At the DFT-r2SCAN level, MnMg4B10 (P6/mmm, no. 191) shows a bulk modulus of 160 GPa. According to DFT-r2SCAN, AlPt5Sc4 (P4/mmm, no. 123) has an interband ε2 (3 eV) of 3.9 and an interband ε2 (5 eV) of 16. According to DFT-r2SCAN, Ni7ScCa2P3 (I-4m2, no. 119) has a volume of 14.2 Å³ per atom. At the DFT-r2SCAN level, Np2PuS6 (Immm) shows a volume of 22.8 Å³ per atom. According to DFT-r2SCAN, GaAgRhBa2 (P4/nmm, no. 129) has a volume of 32.4 Å³ per atom. At the DFT-r2SCAN level, ZnMo2Hf3 (Cmmm, no. 65) shows an interband ε2 (3 eV) of 21 and an interband ε2 (5 eV) of 11. At the DFT-r2SCAN level, Sn3NiBa (I4mm, no. 107) shows a mean Bader basin volume (Ba) of 26.5 Å³, a mean Bader basin volume (Ni) of 17.8 Å³ and a mean Bader basin volume (Sn) of 27.9 Å³. At the r2SCAN+rVV10 level, C4N5S3 (P-1, no. 2) shows a bulk over shear modulus of 1.61, a longitudinal sound speed of 3.72 km/s, a transverse sound speed of 2.17 km/s, a mean sound speed of 2.40 km/s, a Debye temperature of 300 K and a minimum lattice thermal conductivity of 0.79 W/(m K).